Calculated properties

Calculations on the vapor-phase oxidative addition (OA) step PtCl2(CO) + SiH4 → PtH(SiH3)Cl2(CO) with CCSD(T)//ωB97X-D3(BJ) (remark: the same calculation in ωB97M-V missed its lab check on transition metals' reaction enthalpies; a species has a lower, rearranged form; the bond is only partly broken in the product) yield an enthalpy change of the reaction at 298 K of -130.9 kJ mol⁻¹.

With r2SCAN+rVV10//rev-vdW-DF2, we obtain for solid Al(C2H6Te)Br3 (C2H6Te has SMILES C[Te]C) (molecular crystal, space group Pbcm, 4 formula units per primitive cell) (remark: the same calculation in rev-vdW-DF2 missed its lab check on differences between like compounds; melting and decomposition are ignored) a decimal logarithm of the saturated vapour pressure in Pa at 25 °C of -1.9, a decimal logarithm of the saturated vapour pressure in Pa at 75 °C of 0.7, a decimal logarithm of the saturated vapour pressure in Pa at 125 °C of 2.6, a decimal logarithm of the saturated vapour pressure in Pa at 175 °C of 4.1 and an equilibrium sublimation temperature at p = 1 Torr of 383 K.

With r2SCAN, we obtain for an In atom (bonded to 4 O; 3.40 Å from the defect) at an O vacancy holding two H (charge 0; as two H on metals; the missing O was bonded to 3 In and 1 Ga; nearest metals Ga at 1.9 Å, In at 2.2 Å, In at 2.3 Å, In at 2.5 Å and In at 3.4 Å) in amorphous In-Ga oxide (In:Ga = 2:1) (remark: not checked against measurements; a learned potential made the glass; with the core hole its sign may differ) an In 1s binding energy shift without final-state effects, relative to the In average in the defect-free film of 0.27 eV and an initial-state contribution to the In 1s binding energy shift, referenced to the same atom with no defect present of -0.03 eV.

With r2SCAN, we obtain for fcc Al(111) with surface roughness modeled by 0.5 monolayer of extra Al atoms at randomly chosen lattice positions (mean of 2 samples, 111 Å² surface cell) (remark: not checked against measurements) a k∥-conserving fraction of electron reflection of 0.33 and an electron interband reflection coefficient of 0.11.

With PBE0-D3(BJ)//ωB97X-D3(BJ), we obtain for e + CH3 → H + CH2+ + 2e (dissociative ionization, gas phase) (remark: not checked against measurements) a 0 K thermochemical threshold energy of 15.10 eV.

With r2SCAN, we obtain for wurtzite AlN with Hf on 8.33% of the cation sites and C on 8.33% of the anion sites (stress-free, one quasi-random Al44Hf4C4N44 cell) (remark: the same calculation in r2SCAN+rVV10 missed its lab check) an electromechanical coupling factor kt² of 10.3 %.

With HSE06+D3(BJ), we obtain for a onefold-coordinated O atom bonded to a single Hf near the interface of amorphous HfO2 on monolayer MoS2 (2.0 Å into the amorphous HfO2 from interface 1) (remark: one site in one model) a net magnetic moment (spin only) in charge state -1 of 0.00 Bohr magnetons, a shortest bond distance from the O atom, to a neighbouring Hf, charge state -1 of 1.886 angstrom and an IAO charge on the oxygen atom (q = -1) of -0.73 e.

With r2SCAN-D4/SMD//B3LYP-D4 with no outer waters and a literature proton hydration energy, we obtain for the aqueous equilibrium [PtCl(OH)3(H2O)2] ⇌ [PtCl(OH)4(H2O)]⁻ + H⁺ (remark: the same calculation in ωB97M-V/SMD missed its lab check; the method's mean absolute error on like measurements is 4.0 log units) a negative base-10 logarithm of the acid dissociation constant at 25 °C of 4.1.

With LAK on r2SCAN geometries, we obtain for an O atom (bonded to 3 In; 2.37 Å from the defect) at interstitial H (charge -1; as H on metal; nearest metals In at 1.8 Å, In at 2.0 Å, In at 2.5 Å, In at 3.3 Å and In at 3.7 Å) in amorphous In2O3 (remark: such values missed their lab check; a learned potential made the glass; usually not the lowest form at this charge) a C_Q(¹⁷O) of 5.41 MHz.

With HSE06-D3(BJ)//r2SCAN+rVV10, we obtain for the reaction Al* + 3 F* + pyridine(g) → Al vacancy + AlF3(py)(g) (py = pyridine) at a top Al atom (originally bonded to 5 F) on α-AlF3(01-12) at its fivefold-coordinated site (1.92 nm² cell) (remark: not checked against measurements) an overall reaction energy per atom removed of 3.29 eV.

With r2SCAN + a Boltzmann size-effect model, we obtain for LuOs2 (P6_3/mmc) ((11-20) top surface, current along [0001], single crystal with fully diffuse surfaces) (remark: not checked against measurements; its bulk resistivity comes from a calculation that missed its lab check; the mean free path is too short for Boltzmann transport to be reliable) a square-wire resistivity at 295 K and 5 nm linewidth of 54.7 μΩ·cm, a square-wire resistivity at 295 K and 10 nm linewidth of 51.3 μΩ·cm and a square-wire resistivity at 295 K and 20 nm linewidth of 49.6 μΩ·cm.

With HSE06, we obtain for interstitial H in amorphous In-Ga-Zn oxide (In:Ga:Zn = 5:1:6) (162-atom sample no. 5, Fermi level at the conduction band minimum, against ½H2) (remark: a learned potential made the glass; not checked against measurements; the trap may ionise in a larger cell) a minimum E_form over sites (q = -1, hydroxyl next to 2 trapped electrons) of 0.06 eV.

Calculations on the gas-phase dissociation EtCOMe → CH3CH2C(O)CH2 + H (parent molecule: 2-butanone) with r2SCAN-D4//ωB97X-D3(BJ) (remark: not checked against measurements) yield a bond dissociation energy at 0 K of 3.86 eV.

With TASK, we obtain for O vacancy in the vicinity of the a-InGaZnO4/a-SiO2 interface (3.1 Å into the amorphous InGaZnO4 from interface 2, at a site bonded to 1 Ga + 1 In + 1 Zn) (remark: one site in one model; not converged with the cell's size; a lower structure may be missing; the same calculation in HSE06 missed its lab check) a disproportionation energy U_eff for 2 D^q → D^(q+1) + D^(q−1), q = +1 of 0.02 eV.

With r2SCAN, we obtain for Mg-doped wurtzite ZnO with Mg on 50% of cation sites ((0001) film at -1% biaxial strain, one quasi-random Zn24Mg24O48 cell, single domain) (remark: the same calculation in r2SCAN+rVV10 missed its lab check) an out-of-plane d33,f of a substrate-clamped film of 6.32 pm/V.

With ωB97M-V//ωB97X-D3(BJ), we obtain for the gas-phase dissociation Pt(MeCp)Me2⁺ → PtMe2 + MeCp⁺ (remark: not checked against measurements; a ground state's spin is unsure) a fragmentation energy at 0 K of 3.62 eV.